{"compound": "α-cristobalite SiO2(101) with 4.9 single silanols per nm²", "system": "band of the O-H stretch of OH bonded to Hf and Si (one mode per cell) at the reacting site before the step Hf-O-H* + SiH3(NiPr2) → Hf-O-SiH3* + HNiPr2 (earlier: HfCl4 binds at O-H and loses Cl as HCl, then H2O replaces the grafted group's Cl with OH, releasing HCl (three times)), 1.6 nm² cell", "method": "GGA-PBEsol", "remark": "not checked against measurements", "IR intensity per cell with the field normal to the surface [km/mol]": 23}
{"compound": "H-covered Si(001)-2×1", "system": "band of the Si-H stretch of SiH bonded to three Si (one mode per cell) at the reacting site after the step BH3(g) + H* → BH2* + H2(g) (at a surface Ge atom next to Si), 2.4 nm² cell", "method": "GGA-PBEsol", "remark": "not checked against measurements; the product may have lower forms; rough, from few k-points", "in-plane IR intensity per cell (x + y) [km/mol]": 13}